Calculated properties

With r2SCAN meta-GGA, we obtain for Ti3VGe2C2 in P3m1 a colour parameter L* of 75, a CIELAB a* (+ red, − green) of -1, a colour coordinate b* of 1 and a chroma C* of 1. Calculations on Rb3AcPu2Te6 in C2/m with r2SCAN+rVV10 shifted to the HSE06 gap yield a refractive index at 589 nm approximately along c* of 2.31, a principal refractive index at 589 nm (4° from a) of 2.61 and a n_b(589 nm) of 2.64. With r2SCAN+rVV10, we obtain for ordered SrTe0.8Se0.2 in I4/mmm an electric field gradient (EFG) V_zz at selenium nuclei of -2.85 ×10²¹ V/m² and a η_Q(Se) of 0.00. Calculations on Rh8Ir2Pt in C2/m with HSE06 hybrid DFT yield a computed bandgap energy of 0.00 eV. Calculations on K6FeBr8 in I4/mmm with r2SCAN+U+rVV10 yield a 3p-projected electron count per K site in the occupied bands of 6.0, a band center ε_3p − E_VBM of occupied K states of -12.30 eV, a 3d-projected electron count per Fe site in the occupied bands of 6.2, a band center ε_3d − E_VBM of occupied Fe states of -3.47 eV, a 4p-projected electron count per Br site in the occupied bands of 5.7 and a band center ε_4p − E_VBM of occupied Br states of -1.47 eV. With r2SCAN+rVV10, we obtain for BiIn4SnSe8 in R3m a mean interband ε″ (800–2500 nm) of 3.9. With r2SCAN meta-GGA, we obtain for RbLiMg(BH4)4 in Aea2 a m_e* (DOS) of 1.3 mₑ, a N_C (300 K) of 3.7e+19 per cm³, an energy separation between the two lowest conduction bands of 0.32 eV, a hole eff. mass of 5.9 mₑ, a density-of-states mass m_d* for holes of 5.2 mₑ and a valence band effective density of states N_v at 300 K of 3e+20 per cm³. Calculations on AgSCl5 in Imma with r2SCAN+rVV10 yield a cell volume per atom of 27.4 Å³/atom. Calculations on SrNi2Cu4 in I4/mmm with r2SCAN meta-GGA yield an average Sr Bader charge of 1.27 e, an average Ni Bader charge of -0.21 e and an average Cu Bader charge of -0.21 e. With r2SCAN meta-GGA, we obtain for YIr2Al2 in I4/mmm a real relative permittivity (n² − k²) at 633 nm of -3.9 and an imaginary part of the dielectric constant at a wavelength of 633 nm of 19. With HSE06 hybrid DFT, we obtain for Sr4CaAu2O8 in I4/mmm a computed lowest direct bandgap of 2.83 eV, a computed band gap including spin-orbit coupling of 2.84 eV and a computed min. direct gap (incl. SOC) of 2.84 eV. With r2SCAN meta-GGA, we obtain for rock-salt silver(I) bromide an E above hull of 0.0 meV/atom, a cohesive energy of 2.56 eV/atom and a theoretical density of 6.44 g/cm3. Measurements on it find a cohesive energy of 496.8 kJ/mol (enthalpy of atomisation at 298.15 K) and a density of 6.5 g/cm³ (NaCl structure). With HSE06 hybrid DFT, we obtain for LiSr2PtO6 in P21/c a max. abs. magnetic moment per Pt atom (within atomic spheres) of 0.91 Bohr magnetons and a max. abs. magnetic moment per O atom (within atomic spheres) of 0.25 Bohr magnetons. Calculations on C17H19IN2O in P-1 with r2SCAN+rVV10 shifted to the HSE06 gap yield an energy at which direct absorption first reaches 1 per micrometre of 3.05 eV, a computed optical absorption onset relative to E_g of 0.06 eV, an energy at which direct absorption first reaches 10 per micrometre of 3.10 eV, a 589 nm absorption coefficient due to k-conserving transitions of 0.00 per μm and an ideal solar conversion efficiency of a 0.5 micron thick PV cell without phonon-assisted absorption of 3.9 %. Calculations on Y5Pd6In11 in Cmmm with r2SCAN meta-GGA yield a mean Bader atomic volume of yttrium of 17.1 Å³, a mean Bader atomic volume of palladium of 23.2 Å³ and a mean Bader atomic volume of indium of 23.6 Å³. Calculations on ordered K1.5Na0.5ZrTe3 in C2/m with r2SCAN+rVV10 yield a single-crystal elastic constant C46 of 8.0 GPa. With r2SCAN meta-GGA, we obtain for filled skutterudite CaRu4P12 a η_Q(P) of 0.76. With r2SCAN meta-GGA, we obtain for Ti5MnFe4 in P4/mmm an average Ti Bader charge of 1.27 e, an average Mn Bader charge of -1.15 e and an average Fe Bader charge of -1.30 e. Calculations on BaTh2NpN5 in Immm with r2SCAN meta-GGA yield a ΔE to next VB (same spin) of 1.12 eV. Calculations on LiAgIn2Te4 in I-42m with r2SCAN+rVV10 shifted to the HSE06 gap yield a n(E ⊥ c) at 589 nm of 3.17 and a refractive index at 589 nm for light polarized along c of 3.23. Calculations on Sc2Ga3 in Fdd2 with r2SCAN meta-GGA yield an unscreened plasma energy of the conduction electrons of 3.20 eV, a minimum unscreened plasma energy over polarizations of 2.52 eV, a lowest plasmon energy of 14.45 eV, a plasmonic quality factor −ε_1/ε_2 at 633 nm of 0.15, a solar absorptance of an opaque sample of 42 % and a T_vis of a 10 nm film of 26 %. With r2SCAN meta-GGA, we obtain for t-CPPD (Ca2P2O7·2H2O) a hole effective mass at 15° from the a* axis of 5.5 mₑ and a valence-band hole effective mass at an angle of 22° to c of 11 mₑ. Calculations on BaBiAs2 in C2/m with r2SCAN+rVV10 yield a Ba 5d contribution to N(E_F) in states per eV per Ba atom of 0.057, a Bi 6s contribution to N(E_F) in states per eV per Bi atom of 0.017, a Bi 6p contribution to N(E_F) in states per eV per Bi atom of 0.061, an As 4s contribution to N(E_F) in states per eV per As atom of 0.009 and an As 4p contribution to N(E_F) in states per eV per As atom of 0.14. Calculations on TlMnPuBr6 in P-31c with HSE06 hybrid DFT yield a computed bandgap energy of 3.08 eV.